1. Al2O3 (P-1): r2SCAN meta-GGA D_calc 3.62 g/cm³, E_compound − E_competing phases 44 meV per atom, cohesion energy 6.41 eV atom⁻¹; vs measured: Al2O3 (phase not stated): density = 3980 kg/m³ (ceramic, 99.5% Al2O3), cohesive energy = 3077 kJ/mol (298 K, atomisation enthalpy at 25 C, from thermochemical cycle)
2. Sc2ZrC2Bi2 (R-3m, #166): r2SCAN+D4 cell volume per atom 20.0 A^3/atom
3. Mg2FeRu3Os2Si8 (P-1, #2): r2SCAN+rVV10 cell volume per atom 13.7 A^3/atom
4. LiAlGeSiN4 (Pc, #7): G0W0 with spin-orbit coupling calculated band-gap energy 5.63 eV
5. rock-salt SrO (Fm-3m), ion: H, by: interstitial, directions: 3: r2SCAN (on a learned potential's structures, which DFT didn't relax again where its forces were small, with any size correction from that potential's own relaxations) (remark: here with no correction for the supercell's size) E_m (H_i, 3D) 0.82 eV
6. Sr4PtBO3N (Imm2), (001) surface: r2SCAN+rVV10 (remark: perhaps lowered by a distortion) surface energy σ 0.71 J/m²
7. Zn5SnS6 (zinc tin sulfide) (C2/m, #12): r2SCAN+rVV10 shear modulus μ 30 GPa, Young's modulus E 78 GPa
8. orthorhombic Y2TiO5, Ca replacing Y (Ca_Y): r2SCAN, against HSE06's band edges donor CTL below the CB minimum 4.37 eV, distance of the deepest charge transition level from the closer band edge 1.09 eV, acceptor ionization energy 1.09 eV
9. YAl3C3 (yttrium aluminum carbide) (P6_3/mmc, #194), (10-10) facet: r2SCAN+rVV10 ionisation energy 3.94 eV
10. CuV2O6 (copper vanadium oxide) (P-1, #2), (0 1 -1) facet: r2SCAN meta-GGA ionisation energy 7.41 eV
11. Th2MoO4(AsO4)2 (C2/c, #15): HSE06 hybrid DFT calculated E_g^dir 5.23 eV
12. FePd intermetallic (C2/m, #12): r2SCAN meta-GGA cell volume per atom 13.8 A^3/atom
13. Cu3Ga2W2O12 (copper gallium tungsten oxide) (Pn-3, #201): r2SCAN+U shear modulus μ 111 GPa, Young's modulus E 285 GPa
14. Au4Al3 intermetallic (I4/mmm, #139): r2SCAN meta-GGA cell volume per atom 16.5 A^3/atom
15. EuB2O4 (Pccn): r2SCAN meta-GGA (remark: the magnetic order is undecided) net spin moment 1.00 μB per atom
16. GdNi7O12 (Im-3): r2SCAN meta-GGA (remark: the magnetic order is undecided) net spin moment 0.00 μB per atom